Simulation summary

r2SCAN gives Ge5Si (P-3m1) a lowest optical phonon at the zone centre (negative if imaginary) of 43.73 cm⁻¹, a mean lattice thermal conductivity at 300 K of 43.57 W/(m K), a lattice thermal conductivity across the c axis at 300 K of 51.00 W/(m K) and a mean lattice thermal conductivity at 300 K with a single isotope of each element of 50.24 W/(m K).

r2SCAN gives CaCl2 (P42/mnm) a density of 2.154 g/cm³, a mean distance to the nearest neighbour of 2.744 Å, a lattice constant a of 6.406 Å, a lattice constant c of 4.170 Å and a shortest distance from Ca to another atom of 2.744 Å. Experiment gives CaCl2 (C35, Pnnm) a density of 2.152 g/cm³.

SOGGA gives NiPt5Cu4Ga2 (C2/m) a density of states within about 0.4 eV of the Fermi level of 0.456 states/eV per atom.

r2SCAN predicts that Ba3PtO4 (I4/mmm) (biaxially strained by -1% in the (001) plane) has a calculated band gap of 2.01 eV.

r2SCAN gives LaGe5 (Immm) (biaxially strained by +2.25% in the (100) plane) a lowest optical phonon at the zone centre (negative if imaginary) of 69.50 cm⁻¹.

HSE06 gives Cs2MoF5 (P4/mmm) (biaxially strained by -0.75% in the (001) plane) (remark: not the ground state) a net moment of 0.38 μB per atom.

HSE06 gives CsKLi2O2 (Cm) a calculated band gap of 3.32 eV.

r2SCAN predicts that Pt2CuLi (Pmmm) has an electron-phonon coupling constant λ of 0.394 and an electrons' mean free path at 300 K of 8.406 nm.